PBEsol predicts that the neutral V_Ga defect (12-fold site) in tetragonal AgGa6 (space group P4/mmm) (cell size N_atoms = 28) has a density of states within about 0.4 eV of the Fermi level of 0.378 states/eV per atom.

r2SCAN gives monoclinic NiNb2S4Se2 (space group C2/m) a density of states within about 0.4 eV of the Fermi level of 0.162 states/eV per atom.